{"formula": "interstitial H in amorphous Sn-Zn oxide (Sn:Zn = 1:2)", "case": "charge -1, as a hydroxyl whose O is bonded to Zn at 1.89 Å, Zn at 1.99 Å, with the next O 1.75 Å from H", "xc": "r²SCAN", "remark": "a learned potential made the glass; this method's wavenumbers just missed their lab check", "O-H stretching vibration wavenumber without anharmonic correction [cm-1]": 3447, "O-H bond length [angstrom]": 0.977, "Bader charge on H [e]": 0.62}
{"formula": "interstitial H in amorphous Ga-Sn-Zn oxide (Ga:Sn:Zn = 1:2:4)", "case": "charge -1, as a hydroxyl whose O is bonded to Zn at 1.96 Å, Sn at 2.20 Å, Zn at 2.32 Å, with the next O 2.19 Å from H", "xc": "r²SCAN", "remark": "a learned potential made the glass; this method's wavenumbers just missed their lab check", "O-H stretching vibration wavenumber without anharmonic correction [cm-1]": 3523, "O-H bond length [angstrom]": 0.978, "Bader charge on H [e]": 0.60}
{"formula": "interstitial H in amorphous In-Zn oxide (In:Zn = 1:1)", "case": "charge +1, as a hydroxyl whose O is bonded to In at 2.08 Å, In at 2.32 Å, In at 2.39 Å, with the next O 1.52 Å from H", "xc": "r²SCAN", "remark": "a learned potential made the glass; this method's wavenumbers just missed their lab check", "O-H stretching vibration wavenumber without anharmonic correction [cm-1]": 2737, "O-H bond length [angstrom]": 1.013, "Bader charge on H [e]": 0.63}
{"formula": "a-In-Si-O (In:Si = 14:1) containing an H_i defect", "case": "charge +1, as a hydroxyl whose O is bonded to In at 2.15 Å, In at 2.15 Å, In at 2.62 Å, with the next O 1.56 Å from H", "xc": "r²SCAN", "remark": "a learned potential made the glass; this method's wavenumbers just missed their lab check", "O-H stretching vibration wavenumber without anharmonic correction [cm-1]": 2786, "O-H bond length [angstrom]": 1.013, "Bader charge on H [e]": 0.63}